Calculated properties

[HSE06] tetragonal Sc3Cu2Al(101) slab (space group P4/mmm), t_film = 9.2 Å: work function = 3.6 eV
[HSE06] trigonal BeCdZnTe3 (space group P3m1), neutral cadmium-on-zinc antisite defect, 24-atom supercell: mean outward shift of the defect site's first shell of neighbours = 0.123 Å, largest shift of a host atom = 0.214 Å